Calculated properties

Q: What does r2SCAN+U+rVV10 shifted to the HSE06 gap give for MnF5 (space group #62)?
A: The n(0) is 1.92, the high-frequency dielectric constant ε∞ is 3.68, the refractive index at a wavelength of 589 nm is 2.27, the static electronic birefringence is 0.330, the 589 nm birefringence is 0.609 and the energy at which direct absorption first reaches 1 per micrometre is 2.18 eV.